First-principles data

Within r²SCAN + spin-orbit coupling, holes in In2ZrBr6 (P4/mnc) is found to have a thermopower S with 1e+18 carriers/cm³ at 300 K of 596 μV K⁻¹, a thermopower S with 1e+19 carriers/cm³ at 300 K of 398 μV K⁻¹, a thermopower S with 1e+20 carriers/cm³ at 300 K of 208 μV K⁻¹ and a thermopower S with 1e+21 carriers/cm³ at 300 K of 52 μV K⁻¹.

Within r²SCAN + spin-orbit coupling, valence-band holes in WTe<sub>2</sub> (R3m) (remark: The undoped crystal's own electrons and holes change the coefficient by 10 μV/K or more up to 10¹⁹ per cm³ at 900 K, and the second set's often at heavier doping and lower temperature too. Those values hang on the gap, and on giving electrons and holes the same relaxation time. r2SCAN usually makes a gap too narrow. HSE06 gives these bands a gap of 0.96 eV) is found to have a thermopower S with 1e+18 carriers/cm³ at 300 K of 501 μV K⁻¹, a thermopower S with 1e+19 carriers/cm³ at 300 K of 304 μV K⁻¹, a thermopower S with 1e+20 carriers/cm³ at 300 K of 117 μV K⁻¹ and a thermopower S with 1e+21 carriers/cm³ at 300 K of 34 μV K⁻¹.

Within r²SCAN + spin-orbit coupling, electrons in BaSr3Bi4O12 (P1) (remark: The undoped crystal's own electrons and holes change the coefficient by 10 μV/K or more up to 10¹⁸ per cm³ at 600 K and up to 10¹⁹ at 900 K, and the second set's often at heavier doping and lower temperature too. Those values hang on the gap, and on giving electrons and holes the same relaxation time. r2SCAN usually makes a gap too narrow. HSE06 gives these bands a gap of 0.96 eV) is found to have a thermopower S with 1e+18 carriers/cm³ at 300 K of -374 μV K⁻¹, a thermopower S with 1e+19 carriers/cm³ at 300 K of -187 μV K⁻¹, a thermopower S with 1e+20 carriers/cm³ at 300 K of -77 μV K⁻¹ and a thermopower S with 1e+21 carriers/cm³ at 300 K of -34 μV K⁻¹.

Within HSE06 + spin-orbit coupling, valence-band holes in Ti<sub>3</sub>MgLa<sub>2</sub>Sr<sub>2</sub>O<sub>12</sub> (P1) is found to have a thermopower S with 1e+18 carriers/cm³ at 300 K of 652 μV K⁻¹, a thermopower S with 1e+19 carriers/cm³ at 300 K of 454 μV K⁻¹, a thermopower S with 1e+20 carriers/cm³ at 300 K of 258 μV K⁻¹ and a thermopower S with 1e+21 carriers/cm³ at 300 K of 97 μV K⁻¹.